Computed values

| crystal | symmetry | case | method | average transverse strain [%] |
|---|---|---|---|---|
| In4AlP5 | R3m, No. 160 | uniaxial strain ∥ [0001]: +2% | GGA-PBEsol | -0.445 |
| Ni6GaSi | P4/mmm, No. 123 | uniaxial strain ∥ [110]: +1% | LDA | -0.313 |
| Pd2Si | P-62m, No. 189 | uniaxial strain ∥ [1-100]: +1.2% | r²SCAN | -0.528 |
| Cu2FeSnS4 | I-42m | +1.5% uniaxial strain along [110] | GGA-PBE | -0.482 |
| RhAuPb4 | I422, No. 97 | uniaxial strain ∥ [110]: +0.8% | GGA-PBEsol | -0.290 |
| Y3Al2 | P42/mnm | +2.4% uniaxial strain along [001] | GGA-PBE | -0.655 |
| CsGa7 | R-3m, No. 166 | uniaxial strain ∥ [0001]: +1% | r²SCAN | -0.120 |
| VSnSe4 | P-3m1, No. 164 | uniaxial strain ∥ [11-20]: +1.5% | PBE+D3(BJ) | -0.541 |
| In3As2Sb | P3m1, No. 156 | uniaxial strain ∥ [11-20]: +1.5% | GGA-PBEsol | -0.460 |
| alpha-LiAlO2 | R-3m, No. 166 | uniaxial strain ∥ [0001]: -1% | GGA-PBE | 0.062 |
| Ga4SeS3 | P3m1, No. 156 | uniaxial strain ∥ [1-100]: -1.2% | PBE+D3(BJ) | 0.268 |
| InAlN2 | P3m1, No. 156 | uniaxial strain ∥ [0001]: -4.5% | GGA-PBEsol | 1.339 |
| tetragonal Sr2MgWO6 | - | uniaxial strain ∥ [001]: -1% | LDA | 0.305 |
| ilmenite-type NaNbO3 | R-3, No. 148 | uniaxial strain ∥ [11-20]: +1% | GGA-PBE | -0.309 |
| LaYAl2O6 | I-42m, No. 121 | uniaxial strain ∥ [110]: +1.2% | GGA-PBEsol | -0.310 |
| LiMnAsO4 | I-4 | -1.6% uniaxial strain along [001] | GGA-PBE | 0.689 |
| HfZr2Ti2N5 | R-3m | +1% uniaxial strain along [0001] | GGA-PBEsol | -0.289 |
| YNi2Si2 | I4/mmm | -1% uniaxial strain along [001] | GGA-PBEsol | 0.344 |
| BN | P-6m2, No. 187 | uniaxial strain ∥ [11-20]: -3% | rev-vdW-DF2 | 0.292 |
| CdPO3 | R3, No. 146 | uniaxial strain ∥ [0001]: -1.2% | GGA-PBEsol | 0.169 |
| Sr2RuNbO6 | P4/mmm, No. 123 | uniaxial strain ∥ [110]: -1% | GGA-PBE | 0.309 |
| LaYLu2O6 | Pm, No. 6 | uniaxial strain ∥ [100]: +1% | r²SCAN | -0.269 |
| WMo3Te8 | P-6m2, No. 187 | uniaxial strain ∥ [0001]: +3% | rev-vdW-DF2 | -0.175 |
| Pb6SeTe5 | P-3m1, No. 164 | uniaxial strain ∥ [11-20]: +1% | r²SCAN | -0.309 |